Calculated properties

Sr4SiGeO8 in Pc / LDA (remark: doubtful: it includes the strain energy of another functional's geometry) / E$_{mix}$ (ref. Sr$_{2}$SiO$_{4}$ and Sr$_{2}$GeO$_{4}$, both P21/c): 5.483 meV/atom
Sr8SiGe3O16 in P1 / HSE06 / E$_{mix}$ (ref. Sr$_{2}$SiO$_{4}$ and Sr$_{2}$GeO$_{4}$, both P21/c): 2.692 meV/atom